First-principles data

Q: What does PBEsol+DMFT give for Rh4TiMg3 [P4/mmm, no. 123]?
A: The max. long-lived d moment (PM state) is 0.057 Bohr magnetons, the maximum equal-time d-shell moment is 1.543 Bohr magnetons and the quasiparticle mass enhancement is 1.111.

Q: What does PBEsol+DMFT give for V4HfSe10 [P-3m1, no. 164]?
A: The max. long-lived d moment (PM state) is 0.816 Bohr magnetons, the maximum equal-time d-shell moment is 1.969 Bohr magnetons and the quasiparticle mass enhancement is 1.742.